Calculated properties

* Ti₄FeZn (space group P4/mmm, no. 123): MACE-MPA-0 (machine-learned potential) (remark: without LO-TO splitting) maximum zone-center phonon frequency (no LO-TO splitting) 291 cm⁻¹
* Fe3Ge (space group Fm-3m): MACE-MPA-0 (machine-learned potential) Voigt–Reuss–Hill shear modulus 70.80 GPa, E_VRH 188.6 GPa, elastic constant C11 230.6 GPa, elastic constant C12 164.8 GPa, elastic constant C44 117.5 GPa, Poisson's ratio (Voigt–Reuss–Hill average) 0.332
* Pt₅Cd (space group Cmmm, no. 65): LAK DOS near EF (about ±0.2 eV) 0.912 states/eV per atom
* PbTaNO₂ (space group Imma, no. 74): SevenNet-0 (machine-learned potential) formation energy -1.61 eV/atom
* Ag₇Cd (space group Fm3̄m, no. 225), at the lattice parameters of Ag₇In: DFT-HSE06 incompressibility 81 GPa
* SrCuCrS₃ (space group Cmcm, no. 63), parallel spin alignment: SCAN0 calculated band gap 2.20 eV
* FePd₄Ni₄ (space group I4/mmm, no. 139), -3% (110) biaxial strain: DFT-r2SCAN net magnetic moment μ 0.83 Bohr magnetons per atom
* TaHf₂P₃ (space group Immm, no. 71), pressurized to 3 GPa: PBEsol+SOC calculated band gap 0.00 eV